crystal	space group	system	theory	result	experiment
MoP (molybdenum phosphide)	P3m1, no. 156	Al dopant on a Mo site (Al_Mo), 1 in 18	r2SCAN meta-GGA	lattice constant a 3.248 Å; lattice constant c 3.175 Å; mean distance from the doped site to its 6 nearest neighbours 2.500 Å; change in volume per atom 0.587 %	-
chalcopyrite ZnSiP2	I-42d	Ru substituting for Zn, 1 in 8	HSE06 hybrid DFT	calculated widest gap near the Fermi level 0.694 eV; calculated gap between filled and empty levels 0.000 eV	undoped ZnSiP2 (chalcopyrite, I-42d): band gap = 2.07 eV (pseudodirect)